Simulation summary

* amorphous InGaZnO_x (In/Ga/Zn molar ratio 2/1/1), O atom (bonded to 3 In and 1 Ga; 2.72 Å from the defect) at an O vacancy (charge +2; the missing O was bonded to 1 In and 2 Ga; nearest metals In at 2.1 Å, Ga at 2.6 Å, Ga at 2.7 Å, Zn at 3.2 Å and In at 3.3 Å): LAK on r²SCAN geometries (remark: such values missed their lab check; a learned potential made the glass) C_Q(¹⁷O) -1.36 MHz
* amorphous form of InGaZnO₄, O atom (bonded to 1 In, 1 Ga and 1 Zn; 3.92 Å from the defect) at an O vacancy holding one H (charge +1; as H on metal; the missing O was bonded to 2 Ga and 1 Zn; nearest metals Zn at 2.2 Å, Ga at 2.2 Å, Ga at 2.4 Å, Zn at 2.8 Å and Ga at 3.2 Å): LAK on r²SCAN geometries (remark: such values missed their lab check; a learned potential made the glass) C_Q(¹⁷O) 3.06 MHz
* amorphous In-Ga-Zn oxide (In:Ga:Zn = 5:1:3), O atom (bonded to 2 In and 2 Zn; 2.96 Å from the defect) at interstitial H (charge -1; as a hydroxyl; nearest metals Zn at 2.6 Å, In at 2.8 Å, In at 2.9 Å, In at 3.1 Å and In at 3.1 Å): LAK on r²SCAN geometries (remark: such values missed their lab check; a learned potential made the glass; metals trap two of the electrons, and in HSE06 such forms are almost never as stable as charge +1; includes a lasting rearrangement of the glass) C_Q(¹⁷O) 2.40 MHz
* amorphous In-Ga-Zn oxide (In:Ga:Zn = 2:1:2), O atom (bonded to 3 In and 1 Zn at 1.99 to 2.25 Å), defect-free, quenched sample 1: DFT (r2SCAN) (remark: such values missed their lab check; a learned potential made the glass) C_Q(¹⁷O) 1.90 MHz, electric-field-gradient (EFG) asymmetry η 0.61
* amorphous form of Ga₂O₃, O atom (bonded to 3 Ga at 1.84 to 2.03 Å) (the lower in coupling of 2 such), defect-free, quenched sample 1: r²SCAN with semicore states (remark: such values missed their lab check; a learned potential made the glass) C_Q(¹⁷O) 4.05 MHz
* amorphous form of In₂O₃, O atom (bonded to 4 In; to 3 In without the defect; 3.56 Å from the defect) at interstitial H (charge -1; as a hydroxyl; nearest metals In at 2.7 Å, In at 2.9 Å, In at 2.9 Å, In at 3.0 Å and In at 3.2 Å): HSE06 on r²SCAN geometries (remark: such values missed their lab check; a learned potential made the glass; the structure isn't a minimum in HSE06; it may ionize in a larger cell; metals trap two of the electrons, and in HSE06 such forms are almost never as stable as charge +1; includes a lasting rearrangement of the glass) C_Q(¹⁷O) -2.22 MHz
* amorphous Ga-Zn oxide (Ga:Zn = 1:2), O atom (bonded to 1 Ga and 2 Zn; 3.63 Å from the defect) at an O vacancy holding two H (charge 0; as two H on metals; the missing O was bonded to 1 Ga and 3 Zn; nearest metals Zn at 1.6 Å, Ga at 1.9 Å, Zn at 1.9 Å, Zn at 3.0 Å and Zn at 3.2 Å): LAK on r²SCAN geometries (remark: such values missed their lab check; a learned potential made the glass) C_Q(¹⁷O) 3.53 MHz
* amorphous In-Zn mixed oxide with a molar In-to-Zn ratio of 1:2, O atom (bonded to 1 In and 4 Zn; to 1 In and 3 Zn without the defect; 3.25 Å from the defect) at interstitial H (charge -1; as a hydroxyl; nearest metals Zn at 2.3 Å, Zn at 2.6 Å, Zn at 2.6 Å, Zn at 2.6 Å and Zn at 2.7 Å): HSE06 on r²SCAN geometries (remark: such values missed their lab check; a learned potential made the glass; it may ionize in a larger cell; metals trap two of the electrons, and in HSE06 such forms are almost never as stable as charge +1; the sign means little, as η is near 1) C_Q(¹⁷O) 2.32 MHz
* amorphous Ga-Zn mixed oxide with a molar Ga-to-Zn ratio of 1:1, O atom (bonded to 1 Ga and 3 Zn at 1.89 to 2.08 Å), defect-free, quenched sample 1: DFT (r2SCAN) (remark: such values missed their lab check; a learned potential made the glass; the sign means little, as η is near 1) C_Q(¹⁷O) -3.10 MHz, electric-field-gradient (EFG) asymmetry η 0.99
* amorphous InGaZnO_x (In/Ga/Zn molar ratio 2/3/1), O atom (bonded to 2 In and 1 Ga; 3.59 Å from the defect) at an O vacancy holding two H (charge +2; as one H on metal and a hydroxyl; the missing O was bonded to 2 In, 1 Ga and 1 Zn; nearest metals Ga at 1.8 Å, In at 2.2 Å, Zn at 2.5 Å, In at 2.5 Å and In at 3.6 Å): HSE06 on r²SCAN geometries (remark: such values missed their lab check; a learned potential made the glass) C_Q(¹⁷O) 6.12 MHz
* amorphous In-Zn oxide (In:Zn = 1:3), O atom (of a hydroxyl; neighbours In at 2.25 Å (which has 5 O), In at 2.27 Å (6 O), In at 2.34 Å (6 O); H at 0.994 Å; 0.99 Å from the defect) at interstitial H (charge -1; as a hydroxyl; nearest metals Zn at 2.6 Å, In at 2.7 Å, In at 2.8 Å, Zn at 2.9 Å and Zn at 2.9 Å): HSE06 on r²SCAN geometries (remark: such values missed their lab check; a learned potential made the glass; it may ionize in a larger cell; metals trap two of the electrons, and in HSE06 such forms are almost never as stable as charge +1) C_Q(¹⁷O) -4.82 MHz, electric-field-gradient (EFG) asymmetry η 0.47
* amorphous InGaZnO_x (In/Ga/Zn molar ratio 5/1/6), O atom (bonded to 4 In; 3.16 Å from the defect) at an O vacancy holding one H (charge +1; as H on metal; the missing O was bonded to 2 In and 2 Zn; nearest metals Zn at 2.2 Å, In at 2.2 Å, Zn at 2.6 Å, Zn at 2.6 Å and In at 2.7 Å): HSE06 on r²SCAN geometries (remark: such values missed their lab check; a learned potential made the glass) C_Q(¹⁷O) 4.05 MHz
* amorphous In-Ga mixed oxide with a molar In-to-Ga ratio of 3:1, O atom (bonded to 3 In and 1 Ga at 1.90 to 2.48 Å), defect-free, quenched sample 2: HSE06 on r²SCAN geometries (remark: such values missed their lab check; a learned potential made the glass) C_Q(¹⁷O) -2.41 MHz
* amorphous InGaZnO_x (In/Ga/Zn molar ratio 3/1/2), O atom (bonded to 2 In and 1 Ga; 2.82 Å from the defect) at an O vacancy (charge +2; the missing O was bonded to 3 In and 1 Zn; nearest metals In at 2.4 Å, In at 2.5 Å, In at 2.6 Å, Zn at 2.8 Å and In at 3.5 Å): LAK on r²SCAN geometries (remark: such values missed their lab check; a learned potential made the glass) C_Q(¹⁷O) 4.96 MHz
* amorphous In-Ga-Zn oxide (In:Ga:Zn = 1:3:6), O atom (bonded to 1 In, 1 Ga and 1 Zn; 3.00 Å from the defect) at interstitial H (charge -1; as a hydroxyl; nearest metals Ga at 2.4 Å, Zn at 2.6 Å, In at 2.7 Å, In at 2.7 Å and Zn at 3.0 Å): LAK on r²SCAN geometries (remark: such values missed their lab check; a learned potential made the glass; metals trap two of the electrons, and in HSE06 such forms are almost never as stable as charge +1) C_Q(¹⁷O) 2.20 MHz
* amorphous InGaZnO_x (In/Ga/Zn molar ratio 1/2/1), O atom (bonded to 2 Ga and 1 Zn at 1.84 to 1.98 Å), defect-free, quenched sample 3: HSE06 on r²SCAN geometries (remark: such values missed their lab check; a learned potential made the glass) C_Q(¹⁷O) 5.21 MHz
* amorphous InGaZnO_x (In/Ga/Zn molar ratio 4/2/3), O atom (bonded to 4 In; 2.56 Å from the defect) at interstitial H (charge -1; as a hydroxyl; nearest metals Zn at 2.5 Å, In at 2.7 Å, In at 2.7 Å, In at 2.9 Å and Ga at 3.1 Å): DFT (r2SCAN) (remark: such values missed their lab check; a learned potential made the glass; it may ionize in a larger cell; metals trap two of the electrons, and in HSE06 such forms are almost never as stable as charge +1) C_Q(¹⁷O) -2.18 MHz, electric-field-gradient (EFG) asymmetry η 0.22
* amorphous InGaZnO_x (In/Ga/Zn molar ratio 1/1/2), O atom (bonded to 2 In and 2 Zn; 3.07 Å from the defect) at an O vacancy (charge +2; the missing O was bonded to 1 In and 3 Zn; nearest metals In at 2.1 Å, Zn at 2.3 Å, Zn at 2.5 Å, Zn at 2.8 Å and Ga at 3.4 Å): LAK on r²SCAN geometries (remark: such values missed their lab check; a learned potential made the glass) C_Q(¹⁷O) -2.53 MHz
* amorphous In-Zn mixed oxide with a molar In-to-Zn ratio of 1:1, O atom (bonded to 3 In; 3.80 Å from the defect) at an O vacancy holding two H (charge 0; as two H on metals; the missing O was bonded to 4 In; nearest metals In at 2.1 Å, In at 2.2 Å, In at 2.2 Å, In at 2.3 Å and Zn at 3.5 Å): DFT (r2SCAN) (remark: such values missed their lab check; a learned potential made the glass) C_Q(¹⁷O) 4.35 MHz, electric-field-gradient (EFG) asymmetry η 0.57
* amorphous Ga-Zn oxide (Ga:Zn = 1:5), O atom (bonded to 1 Ga and 3 Zn; 3.86 Å from the defect) at an O vacancy holding two H (charge +2; as one H on metal and a hydroxyl; the missing O was bonded to 4 Zn; nearest metals Zn at 2.1 Å, Zn at 2.2 Å, Zn at 2.3 Å, Zn at 2.8 Å and Zn at 3.7 Å): DFT (r2SCAN) (remark: such values missed their lab check; a learned potential made the glass; the sign means little, as η is near 1) C_Q(¹⁷O) -2.46 MHz, electric-field-gradient (EFG) asymmetry η 0.92